Simulation summary

DFT (r2SCAN) run on B1 lead sulphide finished: lattice constant a = 5.975 Å, density = 7.450 g/cm³, mean distance to the nearest neighbour = 2.987 Å, shortest distance from Pb to its first shell of neighbours = 2.987 Å, longest distance from Pb to its first shell of neighbours = 2.987 Å [lab value: a = 5.936 Å (galena), density = 7.5 g/cm³ (cubic)]
DFT (r2SCAN) run on nickeline (NiAs) in P63/mmc finished: density of states within about 0.2 eV of the Fermi level = 0.471 states/eV per atom, mean Fermi velocity = 6.351 10⁵ m/s, Drude plasma energy (mean over directions) = 6.740 eV, Drude plasma energy (in the basal plane) = 6.646 eV, Drude plasma energy (along c) = 6.922 eV, resistivity times mean free path, ρλ (mean over directions) = 8.371 10⁻¹⁶ Ω m²